Simulation summary

Calculations on Sc3RuIr2Ge3 [Amm2] with DFT (r2SCAN) yield a worst-axis resistivity scaling figure of merit ρ0 × λ of 92.6 ×10⁻¹⁶ Ω m².
Calculations on MoRh5Ga4 [P4/mmm, no. 123] with DFT (r2SCAN) yield a worst-axis resistivity scaling figure of merit ρ0 × λ of 15.6 ×10⁻¹⁶ Ω m².
Calculations on TiTa5Nb4 [C2/m, no. 12] with DFT (r2SCAN) yield a worst-axis resistivity scaling figure of merit ρ0 × λ of 7.45 ×10⁻¹⁶ Ω m².
With DFT (r2SCAN), we obtain for Tl3RuBr2F6 [C2/m] a worst-axis resistivity scaling figure of merit ρ0 × λ of 447 ×10⁻¹⁶ Ω m².